Compound & Space group & Case & Functional & Remark & Result \\
\hline
In$_2$BSb$_3$ & P$\bar{3}$m1, no. 164 & - & PET-OMat-S (machine-learned potential) & - & arithmetic mean of the Voigt and Reuss shear moduli 11.20 GPa; Hill-averaged Young's modulus 30.74 GPa; elastic stiffness constant C$_{11}$ 75.18 GPa; elastic stiffness constant C$_{12}$ 39.46 GPa; elastic stiffness constant C$_{13}$ 26.76 GPa; elastic stiffness constant C$_{33}$ 44.24 GPa \\
ordered In$_{0.625}$Ga$_{0.375}$Te & C2, no. 5 & - & DFT (PBE) & doubtful: it includes the strain energy of another functional's geometry & ΔE$_f$ -0.2 eV atom⁻¹ \\
PtNiGeSi & Pmc2$_1$, no. 26 & - & r2SCAN meta-GGA & doubtful: it includes the strain energy of another functional's geometry & ΔE$_f$ -0.4 eV atom⁻¹ \\
Na2MgSe2 & Ibam & +2.4% uniaxial strain along [001] & DFT-LDA & - & electron effective mass m* 0.20 m0 \\